Calculations on As1 Fe2 O5 (Pnnm) with r2SCAN+U yield a transport spin polarization for the optimal current direction of 0.0 %, a largest altermagnetic band splitting of 0.00 eV, an avg. altermagnetic splitting ΔE_avg of 0.000 eV and an altermagnetic (AM) stabilisation energy ΔE = min(E_non-AM) − min(E_AM) of -23.9 meV per magnetic atom.
Calculations on Ba3 Eu1 Te4 (Pm-3m) with PBE yield a ρ_calc of 5.29 g cm⁻³ and an E_coh of 3.91 eV atom⁻¹.
With r2SCAN, we obtain for Hf1 Ni1 (Fd-3m) a ρ_calc of 13.20 g cm⁻³ and an E_coh of 5.59 eV atom⁻¹.
Calculations on Ir6 Mn6 W1 (I4/mmm) with r2SCAN yield a ρ_calc of 15.26 g cm⁻³, a signed distance to the hull of all other phases (positive above) of 15 meV/atom, an E_coh of 5.81 eV atom⁻¹ and a density of states at the Fermi level of 0.52 per eV per atom.
With r2SCAN+U, we obtain for Ba1 Ca1 Mn2 O6 (P31c) a ΔE_f of -2.5 eV atom⁻¹.
Calculations on RbNaGa2H4 (P21/m) with r2SCAN yield a volume of 19 Å^3/atom.
With r2SCAN+U, we obtain for F6 Mn1 Pd2 (Aea2) a calculated min. direct gap of 1.49 eV.
Calculations on Ba2 Fe1 O6 Os1 (R-3m) with r2SCAN yield a calculated min. direct gap of 0.86 eV.
With r2SCAN+U, we obtain for Br2 Cl4 Re1 V1 (C2/m) a net magnetic moment μ of 0.0 μB per atom.
Calculations on Cd1 H6 Mg1 Rb2 (Fm-3m) with r2SCAN yield a net magnetic moment μ of 0.0 μB per atom.
With r2SCAN, we obtain for Co1 H5 Na2 (Fmm2) a net magnetic moment μ of 0.0 μB per atom.
With r2SCAN, we obtain for Cl2 F5 Mn2 Rb1 (I4/mmm) a ρ_calc of 3.40 g cm⁻³, a signed distance to the hull of all other phases (positive above) of 124 meV/atom, an E_coh of 3.85 eV atom⁻¹ and a density of states at the Fermi level of 0.18 per eV per atom.
With r2SCAN, we obtain for Ge1 Ni5 Zn2 (Pmm2) a compression modulus of 187 GPa.
With r2SCAN+U, we obtain for Cl12 Fe4 Rb3 (R-3) a largest atom-resolved magnetic moment of 4.02 μ_B, a saturation magnetisation μ_0M_s of 0.00 T and an energy gain of the FM state over the most stable alternative spin configuration of -99 meV per magnetic atom.
Calculations on Ag1 S4 Ti2 (C2/m) with r2SCAN yield a ρ_calc of 4.12 g cm⁻³, a signed distance to the hull of all other phases (positive above) of 19 meV/atom, an E_coh of 4.71 eV atom⁻¹ and a density of states at the Fermi level of 0.55 per eV per atom.
With r2SCAN, we obtain for Co1 Lu1 Si1 (P-62m) a ΔE_f of -0.6 eV atom⁻¹.
With r2SCAN, we obtain for Co15 Mn2 Th2 (R-3m) a net magnetic moment μ of 1.6 μB per atom.
Calculations on Al3 Br3 I12 La2 (R3) with r2SCAN yield a ρ_calc of 2.65 g cm⁻³, a signed distance to the hull of all other phases (positive above) of 20 meV/atom and an E_coh of 3.16 eV atom⁻¹.
With r2SCAN, we obtain for MgScS2 (P-3m1) a modulus of rigidity of 58 GPa and a Young's modulus E of 144 GPa.
Calculations on B1 O2 Se1 Y1 (Cmc2_1) with PBE yield a net magnetic moment μ of 0.0 μB per atom.
With r2SCAN, we obtain for HgCdP4N8 (P-4) a modulus of rigidity of 88 GPa and a Young's modulus E of 225 GPa.
With r2SCAN, we obtain for strontium scandate (Cmcm) a volume of 13 Å^3/atom.
With r2SCAN, we obtain for silver perrhenate (I4_1/amd) a calculated min. direct gap of 3.12 eV.
Calculations on Ag1 Cl3 Co1 (R32) with r2SCAN+rVV10 yield a volume of 21 Å^3/atom.